Task: estimate the PBEsol+D3(BJ) result for Cs2ZnSi (space group Cmcm) (-3% biaxial strain in the (001) plane).
Answer: mh* (harmonic average over directions) 0.459 mₑ

Task: estimate the PBEsol+D4 result for CsHS (space group P21/m) (remark: doubtful).
Answer: mh* (harmonic average over directions) 1.071 mₑ

Task: estimate the GGA-PBEsol result for CsGe2H6K (space group Pm).
Answer: mh* (harmonic average over directions) 1.228 mₑ, Voigt–Reuss–Hill shear modulus 6.37 GPa, E_Hill 16.22 GPa, isotropic Poisson ratio (VRH) 0.273 and isotropic aggregate VP 2.646 km/s

Task: estimate the rev-vdW-DF2 result for Al4AsB3N8 (space group P3m1).
Answer: mh* (harmonic average over directions) 8.742 mₑ

Q: What does TASK give for Al2Cl2SSe (space group Pm) (+1.2% uniaxial strain along [010]) (remark: doubtful)?
A: The mh* (harmonic average over directions) is 2.113 mₑ.

Task: estimate the r²SCAN result for RbKNaAs (space group P63mc).
Answer: mh* (harmonic average over directions) 0.962 mₑ and median photon energy of the optical transitions 3.037 eV

Q: What does optB88-vdW give for CH8N4O4Se (space group P-1) (remark: doubtful)?
A: The mh* (harmonic average over directions) is 4.517 mₑ.

Task: estimate the r²SCAN result for CeLi2N2 (space group P-3m1).
Answer: mh* (harmonic average over directions) 0.992 mₑ